Computed values

compound & symmetry & system & method & remark & result \\
\hline
HfO2 & Pca2_1, orthorhombic & V_O, charge state +1, total spin 1/2, O site with CN = 3 (avg. O–Hf 2.10 Å), point group ≈ C1 & PBEsol on HSE06 geometries & the electron may be partly the host's own & net unpaired spin on all hafnium atoms combined 0.61 electrons; net unpaired spin on all oxygen atoms combined 0.39 electrons \\
initially bare Cu(111), after adding 9.1 Cl per nm² & - & one impact of a neutral 50 eV Ar atom, incident along the normal, aimed at a point 0.1 Å from the middle of the widest gap between the top atoms, on a line that passes 0.09 Å from Cu 0.5 Å below the top and 1.39 Å from Cu 2.5 Å below the top, slab at 0 K & r2SCAN & not checked against measurements; the pseudopotentials make the closest collision's repulsion too high; collision chains can meet their periodic images in this cell; one trajectory, not a mean & ΔE from the pre-impact slab and free projectile to the relaxed slab and everything that left it, at rest 4.07 eV \\
gaseous TeOF3⁻ & - & singlet, anion of: trifluorooxotellurium & ωB97X-D3(BJ) & - & vibrational zero-point energy 0.225 eV; lowest harmonic wavenumber ν̃_min 152 cm⁻¹; highest harmonic vibrational frequency 919 cm⁻¹ \\
Pca21-phase Hf0.5Zr0.5O2 doped with 12.5% Y and 6.25% Ge (cation-site basis) and containing 3.12% compensating O vacancies (O-site basis) & - & no applied stress, one SQS realization with cell contents Hf13Zr13Y4Ge2O62 & LDA & not checked against measurements & isotropic aggregate bulk modulus, (K_V + K_R)/2 195 GPa; modulus of rigidity (Hill average) 84 GPa \\
the reaction CH3CCHCH* → CH2CCHCH* + H* on Si-terminated PtSi(011) (axes b < a < c) & - & - & RPBE//rev-vdW-DF2 & not checked against measurements & ΔE of reaction with adsorbates at infinite separation -0.23 eV \\
an adlayer of atomic N on W(110) & - & 1.14 nm² cell & rev-vdW-DF2 & - & E_form per adsorbate (mean, 14.1 nm⁻², N2(g) reference) -1.37 eV \\
(0001) face of β-Si3N4 with 6.0 × 10¹⁴ OH/cm² and 6.0 × 10¹⁴ NH/cm² & - & recoil ejection of Si(OH) from the surface, recoil group: whole Si(OH), direction: outward normal, Si-N bonds to surface: 3, depth of group's Si below highest atom: 1.31 Å, cell: 1.50 nm², temperature: 0 K & r2SCAN & not checked against measurements & energy to remove a neutral Si(OH) fragment to infinity without any relaxation 13.15 eV \\
elementary step SiH4(ads) + Br(ads) → SiH3(ads) + HBr(ads) on the Si-terminated (110) surface of Mo3Si & - & - & harmonic transition-state theory on optB88-vdW//rev-vdW-DF2 & the same calculation in rev-vdW-DF2 missed its lab check on barriers & log10 of the forward rate constant in site⁻¹ s⁻¹ at 200 °C and unit coverages -1.1; log10 of the forward rate constant in site⁻¹ s⁻¹ at 300 °C and unit coverages 1.4; log10 of the forward rate constant in site⁻¹ s⁻¹ at 400 °C and unit coverages 3.1; log10 of the reverse reaction rate per site in s⁻¹ at unit coverages and 300 °C 10.5 \\
the gas-phase dissociative electron attachment e⁻ + SiCl(OMe)2 → Si(OMe)2 + Cl⁻ & - & - & PBE0-D3(BJ)//ωB97X-D3(BJ) & not checked against measurements & thermochemical reaction threshold ΔE(0 K) -0.63 eV \\
wurtzite GaN with Dy on 8.33% of the cation sites & - & stress-free, one quasi-random Ga44Dy4N48 cell, lowest unconstrained path found for polarization reversal in 48 formula units & r2SCAN+rVV10 & not checked against measurements & energy barrier to polarisation reversal, ΔE_b 102.2 meV per formula unit \\
an isolated pair of neutral Zr and Pb atoms & - & lowest electronic state found, spin-unrestricted & scalar-relativistic LDA & unlike r2SCAN's & N_α − N_β at R = 0.4 Å 2; N_α − N_β at R = 1.8 Å 0.00; N_α − N_β at R = 2 Å 0.00; N_α − N_β at R = 2.4 Å 0.00; N_α − N_β at R = 2.6 Å 0.00 \\
ScPtIn & P-62m, hexagonal & r2SCAN-optimized geometry & LAK + Boltzmann transport with a constant relaxation time & the same calculation in r2SCAN missed its lab check on Hall coefficients for a constant mean free path; so anisotropic that a polycrystal's value can lie far from the mean & low-field ordinary Hall constant at 295 K for a field applied along the a direction (positive if hole-like) 1.43 ×10⁻¹⁰ m³/C; ordinary Hall resistivity per unit field ρ_H/B at 295 K for weak B along c (negative for electron-like conduction) 15.3 ×10⁻¹⁰ m³/C; ordinary Hall effect (OHE) coefficient averaged over orientations at 295 K (weak field, negative for electrons) 6.07 ×10⁻¹⁰ m³/C \\
MoSi2 & I4/mmm, tetragonal & Ni diffusion by exchange with a vacancy, substitutional on the Si site, paired with V_Si & RPBE on r2SCAN geometries & not checked against measurements; may not be converged with the cell's size & solute–vacancy binding enthalpy at 0 K (positive when the pair is bound) -0.45 eV \\
the reaction Al(CH3CH(CH2)CH3)2(CH2CHCH2)* → Al(CH3CH(CH2)CH3)(CH2CHCH2)* + CH3CH(CH2)CH3* on Al/Rh-terminated RhAl(110) & - & - & optB88-vdW//rev-vdW-DF2 & this method puts whole depositions too far uphill; a bond is so stretched that an adsorbate may be little more than its pieces & ΔE of reaction with adsorbates at infinite separation -0.06 eV \\
non-crystalline In-Zn oxide of metal composition In:Zn = 1:3 & - & Zn atom (bonded to 4 O; 3.18 Å from the defect) at interstitial H (charge -1; as H on metal; nearest metals Zn at 1.7 Å, Zn at 1.7 Å, Zn at 2.9 Å, In at 2.9 Å and Zn at 3.1 Å) & r2SCAN & not checked against measurements; a learned potential made the glass; usually not the lowest form at this charge; without the cell's charged background, about 0.2 eV higher per unit of positive charge; with the core hole its sign may differ & initial-state Zn 1s core-level binding energy shift relative to the Zn average in the defect-free film -0.11 eV; initial-state Zn 1s core-level binding energy shift relative to the same atom in the defect-free structure -0.20 eV \\
Ge in place of one N atom in the top plane of the N-terminated ε-TaN(10-11) surface & - & Ge moves off-site on relaxation & RPBE on rescaled rev-vdW-DF2 geometries & the same calculation in rev-vdW-DF2 missed its lab check on pure metals; metastable, as the impurity lies lower away from the site & substitution energy (Ge taken from solid Ge, N returned to gaseous NH3 minus 3/2 H2) 1.05 eV; energy change on moving the impurity to this site from an equivalent site 4.8 Å below the surface -4.71 eV \\